beta-Si₃N₄, point defect N_Si, charge +2, Cs symmetry, atom: the defect's N, with 3 N as neighbours | r²SCAN | Einstein wavenumber ν̃_E in the stiffest direction with the remaining atoms held fixed: 1016 1/cm | Einstein wavenumber along the intermediate principal axis (all other atoms fixed): 960 1/cm | lowest vibrational wavenumber from the single-atom partial Hessian (all other atoms frozen): 518 1/cm
Si, C_Si-Sb_Si complex, charge -1, Cs but nearly C3v symmetry, atom: the defect's C, with 3 Si as neighbours | r²SCAN | Einstein wavenumber ν̃_E in the stiffest direction with the remaining atoms held fixed: 707 1/cm | Einstein wavenumber along the intermediate principal axis (all other atoms fixed): 683 1/cm | lowest vibrational wavenumber from the single-atom partial Hessian (all other atoms frozen): 258 1/cm
4H-SiC, N_C-Hᵢ complex, 4H polytype, charge 0, Cs symmetry, atom: the defect's H, with 3 Si as neighbours | r²SCAN | Einstein wavenumber ν̃_E in the stiffest direction with the remaining atoms held fixed: 1726 1/cm | Einstein wavenumber along the intermediate principal axis (all other atoms fixed): 1486 1/cm | lowest vibrational wavenumber from the single-atom partial Hessian (all other atoms frozen): 1301 1/cm
AlN, O_N-Zr_Al complex, charge 0, Cs symmetry, atom: the defect's O, with 3 Al and 1 Zr as neighbours | RPBE at r2SCAN's lattice (remark: the ground state's spin is unsure) | Einstein wavenumber ν̃_E in the stiffest direction with the remaining atoms held fixed: 600 1/cm
monoclinic HfO2 (P21/c), Ca on Hf's site next to N on O's site, charge +1, at a 3-fold site of O, C1 symmetry, atom: the defect's N, with 1 O, 2 Hf and 1 Ca as neighbours | r²SCAN | Einstein wavenumber ν̃_E in the stiffest direction with the remaining atoms held fixed: 1032 1/cm | Einstein wavenumber along the intermediate principal axis (all other atoms fixed): 404 1/cm | lowest vibrational wavenumber from the single-atom partial Hessian (all other atoms frozen): 291 1/cm
bixbyite In2O3 (Ia-3), C on O's site next to Mo on In's site, charge +3, C1 symmetry, atom: the defect's C, with 1 O, 1 Mo and 1 In as neighbours | r²SCAN | Einstein wavenumber ν̃_E in the stiffest direction with the remaining atoms held fixed: 1122 1/cm | Einstein wavenumber along the intermediate principal axis (all other atoms fixed): 592 1/cm | lowest vibrational wavenumber from the single-atom partial Hessian (all other atoms frozen): 503 1/cm
ordered Hf₀.₅Zr₀.₅O₂ (Pc), C_O-C_O complex, polar orthorhombic phase, Hf and Zr in alternate (001) planes, charge 0, at a 4-fold site of O, C1 symmetry, atom: one of the defect's two C, with 1 C, 2 Zr, 2 Hf and 2 O as neighbours | r²SCAN | Einstein wavenumber ν̃_E in the stiffest direction with the remaining atoms held fixed: 1022 1/cm | Einstein wavenumber along the intermediate principal axis (all other atoms fixed): 679 1/cm | lowest vibrational wavenumber from the single-atom partial Hessian (all other atoms frozen): 398 1/cm
low quartz (SiO₂), point defect N_O, charge 0, C1 symmetry, atom: the defect's N, with 2 Si as neighbours | RPBE at r2SCAN's lattice | Einstein wavenumber ν̃_E in the stiffest direction with the remaining atoms held fixed: 943 1/cm